- α-cristobalite SiO2(101) with 4.9 single silanols per nm², band of the rock of CH3 bonded to Si (mixed with the antisymmetric Si-C stretch of CH3 bonded to Si; the 3rd highest in wavenumber of 3 such; one mode per cell) at the reacting site before the step O-SiMe3* + WF6 → O-WF5* + SiMe3F (earlier: SiMe3(NMe2) binds at O-H and loses NMe2 as HNMe2), 1.6 nm² cell: r2SCAN+rVV10 (remark: such values missed their lab check in r2SCAN+rVV10) harmonic wavenumber 694 cm-1, harmonic wavenumber with D in place of H 558 cm-1